transition-state theory on rev-vdW-DF2//r2SCAN+rVV10 predicts that the reaction Mo(CO)6 → Mo(CO)5* + CO at a full inhibitor layer of 2,2,6,6-tetramethyl-3,5-heptanedione (enol) (bound by Hthd + OH* → C11H19O2* + H2O; 1.4 per nm²) on amorphous SiO2 surface bearing 4.1 OH groups per nm² (1.45 nm² periodic slab, gas held at 10 Pa) (remark: not checked against measurements; an unconfirmed saddle; one patch of a glass that a learned potential made; the reference layer relaxed to a lower form; the slab has a lower form; with estimated vibrations) has an Arrhenius activation energy of the reaction from the adsorbed state at 250 °C of 1.91 eV, a log10 of the rate constant from the adsorbed state in s⁻¹ at 250 °C of -6.3, a log10(k_−1/s⁻¹) for the reverse step at 250 °C of 6.8 and a log10 of the reactive uptake coefficient at 250 °C of -19.5.
PBE0-D3(BJ) on r2SCAN+rVV10 geometries gives the reaction Si-N + H2 → Si-H + H-N of one molecule with one Si-N bond in amorphous phase of Si2N2O (breaking one 1.77 Å bond, chosen for its low saddle-point energy, between an attacked Si with 4 N ligands and a leaving N linking 3 Si at 120° and 132° to the bond) (remark: not checked against measurements; a learned potential made the glass) an E(pre-reaction complex) − E(empty glass) − E(free molecule) of 0.46 eV.